DFT results

We ran PBEsol on the Fe_Al defect in Ti3AlC2 MAX phase (1 in every 8 substituted) and found that its substitution energy is 2.1 eV.
When the Rb_Ba defect in Ba2MgTeO6 (space group Fm-3m, cubic) (1 in every 8 substituted) is calculated with optB88-vdW (remark: doubtful: it includes the strain energy of another functional's geometry), the substitution energy is 4.6 eV.
We ran r2SCAN on Nb substituting for Mo (site 4 of 4) in Mo4Ge3Si5 (space group P4mm) (1 in 16) and found that its substitution energy is 0.0 eV.
We ran HSE06 on the P_S defect in TiS (space group P-6m2, hexagonal) (1 in every 27 substituted) (remark: doubtful: it includes the strain energy of another functional's geometry) and found that its substitution energy is 0.8 eV.